Simulation summary

When ordered Sr$_{0.5}$Ba$_{0.5}$O$_2$ [C2/m] is calculated with MVS, the electron effective mass is 0.58 m_e.
When MgTa2O6 [C2/m] is calculated with HISS+SOC (remark: doubtful), the electron effective mass is 1.52 m_e.
We ran DFT-LDA on BaSrTlTaO$_6$ [F$\bar{4}$3m] and found that its electron effective mass is 0.36 m_e.
When Fr$_2$KYI$_6$ [Fm$\bar{3}$m] is calculated with r2SCAN meta-GGA (remark: doubtful), the electron effective mass is 1.18 m_e.
We ran TASK on Ca$_3$S$_2$Te [P$\bar{3}$m1] and found that its electron effective mass is 0.42 m_e.
We ran r2SCAN meta-GGA on In5Al3Sb8 [R3m] and found that its electron effective mass is 0.04 m_e.
When CdI$_2$Cl [C2] is calculated with r2SCAN meta-GGA (remark: doubtful: it relaxed to a cell whose proportions differ from the given one's by over 8%), the electron effective mass is 1.11 m_e.
We ran r²SCAN-L on ordered Mg$_{0.25}$Cd$_{0.5}$Zn$_{0.25}$Te [Pmm2] and found that its electron effective mass is 0.13 m_e.
We ran DFT (PBEsol) on SrH$_4$O$_2$BrCl [Cm] and found that its electron effective mass is 0.43 m_e.
When ordered Rb$_{0.5}$Li$_{0.5}$I [Immm] is calculated with DFT (PBEsol), the electron effective mass is 0.32 m_e.
When MgBeGe$_2$As$_4$ [I$\bar{4}$] is calculated with r2SCAN meta-GGA, the electron effective mass is 0.21 m_e.
When ordered ZnSi$_{0.25}$Ge$_{0.75}$N$_2$ [P1] is calculated with DFT (PBEsol), the electron effective mass is 0.22 m_e.
We ran DFT (PBEsol) on ordered Sc$_{0.4}$Ga$_{0.2}$Al$_{0.4}$N [R$\bar{3}$m] and found that its electron effective mass is 0.38 m_e.
When ordered Sc$_{0.5}$In$_{0.5}$N [R$\bar{3}$m] is calculated with DFT (PBEsol), the electron effective mass is 0.41 m_e.
We ran HSE06 hybrid DFT on ordered Cd$_{0.25}$Hg$_{0.5}$Zn$_{0.25}$Te [I$\bar{4}$] and found that its electron effective mass is 0.06 m_e.
When BaTiAs$_2$S$_8$ [P$\bar{3}$] is calculated with r2SCAN meta-GGA, the electron effective mass is 1.30 m_e.
We ran SCAN on Al$_2$NP [Pmc2$_1$] and found that its electron effective mass is 0.26 m_e.
When ordered Si$_{0.75}$Ge$_{0.25}$Cl$_2$ [Pm] is calculated with DFT-LDA, the electron effective mass is 0.39 m_e.
When CuCdAlS3 [Cm] is calculated with r2SCAN meta-GGA, the electron effective mass is 0.21 m_e.
We ran TM on CsRbAgCl7 [I-4m2] and found that its electron effective mass is 0.43 m_e.
When SrSnS2 [Cm] is calculated with GLLB-SC, the electron effective mass is 0.21 m_e.
When YSc2In3S6 [C2/m] is calculated with r2SCAN meta-GGA (remark: doubtful), the electron effective mass is 0.93 m_e.
We ran DFT (PBEsol) on KLiCdTe$_2$ [I$\bar{4}$m2] and found that its electron effective mass is 0.15 m_e.
We ran DFT-LDA on ZnP$_2$ [Pna2$_1$] and found that its electron effective mass is 0.49 m_e.
We ran r2SCAN meta-GGA on Rb$_2$BaThTe$_4$ [P2/m] and found that its electron effective mass is 0.72 m_e.
When Al$_3$PAsSb [Cm] is calculated with DFT (PBEsol), the electron effective mass is 0.32 m_e.
When Al4TeSe2S [Pm] is calculated with rVV10, the electron effective mass is 0.40 m_e.
When Na$_2$HOCl [P2$_1$/m] is calculated with DFT-LDA, the electron effective mass is 0.40 m_e.
When NaBaAgSnSe$_4$ [I$\bar{4}$] is calculated with HSE06 hybrid DFT, the electron effective mass is 0.24 m_e.
When ordered Cs$_{0.5}$Rb$_{0.5}$LuO$_2$ [P$\bar{6}$m2] is calculated with r2SCAN meta-GGA, the electron effective mass is 0.51 m_e.
When AsSeF [P2$_1$/m] is calculated with r²SCAN+D3(BJ) (remark: doubtful), the electron effective mass is 0.54 m_e.
We ran r2SCAN meta-GGA on CsLi$_2$P [R$\bar{3}$m] and found that its electron effective mass is 0.30 m_e.